Compound  Space group  Method  Result
Be$_{3}$Zn$_{5}$S$_{5}$Se$_{3}$  P3m1  PET-OMat-S+D3(BJ) (machine-learned potential)  elastic constant C$_{44}$ 30.13 GPa; ν$_{VRH}$ 0.298; polycrystalline longitudinal elastic wave velocity v$_{l}$ 5.410 km s⁻¹; v$_{t}$ (polycrystal) 2.902 km s⁻¹; elastic-constant Debye temperature T$_{D}$ 364.6 K
ordered Cd$_{0.25}$Hg$_{0.5}$Zn$_{0.25}$Te  R3m  GGA-PBEsol  elastic constant C$_{44}$ 13.81 GPa; ν$_{VRH}$ 0.340; polycrystalline longitudinal elastic wave velocity v$_{l}$ 3.039 km s⁻¹; v$_{t}$ (polycrystal) 1.497 km s⁻¹; elastic-constant Debye temperature T$_{D}$ 156.4 K
Ga2TeSe  P-6m2  rVV10  elastic constant C$_{44}$ 10.24 GPa; ν$_{VRH}$ 0.259
SrRh4P3  P4/mmm  PET-MAD-S 1.6 (machine-learned potential)  elastic constant C$_{44}$ 23.93 GPa; ν$_{VRH}$ 0.308; polycrystalline longitudinal elastic wave velocity v$_{l}$ 4.911 km s⁻¹; v$_{t}$ (polycrystal) 2.585 km s⁻¹; elastic-constant Debye temperature T$_{D}$ 335.7 K
MgZrPtAg  F$\bar{4}$3m  GGA-PBEsol  elastic constant C$_{44}$ 53.12 GPa; ν$_{VRH}$ 0.370; polycrystalline longitudinal elastic wave velocity v$_{l}$ 4.330 km s⁻¹; v$_{t}$ (polycrystal) 1.965 km s⁻¹; elastic-constant Debye temperature T$_{D}$ 253.4 K
HfZr$_{2}$Pd  P4/mmm  SevenNet-0 (machine-learned potential)  elastic constant C$_{44}$ 21.77 GPa; ν$_{VRH}$ 0.425; polycrystalline longitudinal elastic wave velocity v$_{l}$ 4.085 km s⁻¹; v$_{t}$ (polycrystal) 1.473 km s⁻¹; elastic-constant Debye temperature T$_{D}$ 180.7 K
ordered In$_{0.5}$Ga$_{0.5}$Se  R$\bar{3}$m  PET-OMAD-S (machine-learned potential)  elastic constant C$_{44}$ 22.60 GPa; ν$_{VRH}$ 0.321; polycrystalline longitudinal elastic wave velocity v$_{l}$ 3.532 km s⁻¹; v$_{t}$ (polycrystal) 1.815 km s⁻¹; elastic-constant Debye temperature T$_{D}$ 214.3 K
La$_{2}$Pd$_{2}$GeAs  P$\bar{6}$m2  PET-OMAD-S (machine-learned potential)  elastic constant C$_{44}$ 29.35 GPa; ν$_{VRH}$ 0.357; polycrystalline longitudinal elastic wave velocity v$_{l}$ 4.008 km s⁻¹; v$_{t}$ (polycrystal) 1.888 km s⁻¹; elastic-constant Debye temperature T$_{D}$ 226.0 K
lithium zinc bromide  I$\bar{4}$  SevenNet-l3i5 (machine-learned potential)  elastic constant C$_{44}$ 5.54 GPa; largest normal-mode wavenumber at the simulation cell's Brillouin-zone center 311.0 cm⁻¹; ν$_{VRH}$ 0.347; polycrystalline longitudinal elastic wave velocity v$_{l}$ 2.115 km s⁻¹; v$_{t}$ (polycrystal) 1.025 km s⁻¹; elastic-constant Debye temperature T$_{D}$ 112.0 K
Cd$_{6}$SSe$_{4}$Te  P3m1  GGA-PBEsol  elastic constant C$_{44}$ 12.49 GPa; ν$_{VRH}$ 0.370; polycrystalline longitudinal elastic wave velocity v$_{l}$ 3.532 km s⁻¹; v$_{t}$ (polycrystal) 1.602 km s⁻¹; elastic-constant Debye temperature T$_{D}$ 176.1 K
Ag$_{2}$Pt$_{5}$Cu  I4/mmm  PET-OMAD-S (machine-learned potential)  elastic constant C$_{44}$ 81.53 GPa; ν$_{VRH}$ 0.357; polycrystalline longitudinal elastic wave velocity v$_{l}$ 4.112 km s⁻¹; v$_{t}$ (polycrystal) 1.938 km s⁻¹; elastic-constant Debye temperature T$_{D}$ 263.9 K
MgGe$_{3}$S$_{2}$Se$_{2}$  R$\bar{3}$m  MACE-MPA-0 (machine-learned potential)  elastic constant C$_{44}$ 43.87 GPa; ν$_{VRH}$ 0.290; polycrystalline longitudinal elastic wave velocity v$_{l}$ 4.875 km s⁻¹; v$_{t}$ (polycrystal) 2.649 km s⁻¹; elastic-constant Debye temperature T$_{D}$ 318.1 K